Calculated properties

β-Sn3N4 in P63/m, neutral O interstitial, 28-atom cell by DFT (PBE) => largest shift of a host atom 0.583 Å
Ga5AlAs6 in P3m1, neutral Al interstitial, 36-atom cell by DFT (PBEsol) => largest shift of a host atom 2.450 Å